Calculated properties

Q: What does BLYP+U+SOC give for gadolinium orthogallate (Pm$\bar{3}$m)?
A: The average electron effective mass is 0.45 m₀.

Task: estimate the r2SCAN+D3(BJ)-ATM result for CH$_{3}$N$_{3}$O$_{2}$Se (P$\bar{1}$) (with the lattice vectors of CH$_{3}$N$_{3}$O$_{2}$S).
Answer: computed band gap E$_{g}$ 3.81 eV

Q: What does DFT-PBEsol give for KInAs (C2/m)?
A: The transverse acoustic velocity v$_{T}$ in polycrystalline form is 1.617 km/s and the θ$_{D}$ from elastic constants is 172.5 K.

Q: What does DFT (r2SCAN) give for defect chalcopyrite CdAl2Se4 (I-4) (+1.6% biaxial strain in the (001) plane)?
A: The average electron effective mass is 0.21 m₀.

Task: estimate the vdW-DF-cx result for NbMoS$_{2}$Se$_{2}$ (R3m).
Answer: electronic density of states near the Fermi level (within about 0.2 eV) 0.486 states/eV per atom

Q: What does CHGNet 0.3.0 (machine-learned potential) give for GaCoF$_{6}$ (R$\bar{3}$)?
A: The lowest ω$_{opt}$(Γ) (< 0 if imaginary) is 101.6 1/cm.

Task: estimate the DFT (r2SCAN) result for LiCuAlGaSe$_{4}$ (Aem2) (remark: doubtful: it includes the strain energy of another functional's geometry).
Answer: E$_{form}$ -0.90 eV/atom

Q: What does HISS give for Rb3MnCl5 (I4/mcm) (on the lattice of Cs3MnCl5)?
A: The computed band gap E$_{g}$ is 5.86 eV.

Q: What does DFT (r2SCAN) give for LaPtPd$_{2}$Ga$_{2}$ (Cmmm)?
A: The longest Ga–neighbour distance in the first coordination sphere is 2.579 angstrom.

Q: What does r2SCAN+rVV10 give for C14H24N2NiO15P4 (C2/c) (remark: without LO-TO splitting)?
A: The highest-frequency Γ mode without LO–TO splitting is 3445 1/cm.

Task: estimate the WC result for Mg2Hg6S5Se3 (P3m1) (+2.4% biaxial strain in the (11-20) plane, other dimensions held).
Answer: computed band gap E$_{g}$ 0.00 eV

Task: estimate the hybrid DFT (HSE06) result for Au$_{2}$GeO$_{3}$ (Cc).
Answer: computed minimum direct band gap 1.710 eV